r2SCAN run on NpFe4P12 (space group Im-3) finished: electrons per atom (filled shells, Np 6d) = 2.7, band centre from the valence band top (filled shells, Np 6d) = -5.46 eV, electrons per atom (filled shells, Np 5f) = 4.2, band centre from the valence band top (filled shells, Np 5f) = -1.29 eV, electrons per atom (filled shells, Fe 3d) = 7.1, band centre from the valence band top (filled shells, Fe 3d) = -1.92 eV
r2SCAN run on Li3Mg2F7 (space group Cmc2_1) finished: energy above hull = 35 meV/atom, cohesive energy = 4.66 eV/atom, density = 2.87 g/cm³
r2SCAN run on Ag4Au4Ga (space group I4/mmm) finished: states at Fermi level with spin-orbit coupling = 0.27 per eV per atom
r2SCAN+U run on La2MnVO6 (space group P2_1/c) finished: net magnetic moment = 0.60 μB/atom
r2SCAN run on CuMgV2O7 (space group P2/c) finished: electron mass (along c) = 4.9 m_e, electron mass (along b) = 28 m_e
r2SCAN+rVV10 run on Ce2PbAt2 (space group P-3m1) finished: distance to the next valence band of its spin = 0.00 eV
r2SCAN run on MnNi9Sb2 (space group P4/mmm) finished: electrons per atom (filled shells, Sb 5p) = 3.6, band centre from the Fermi level (filled shells, Sb 5p) = -5.50 eV
r2SCAN run on rutile NbO2 (space group P42/mnm) finished: absorption of a small sphere in water (400 to 700 nm) = 24 μm²/μm³, absorption of a small sphere in water (700 to 1350 nm) = 14 μm²/μm³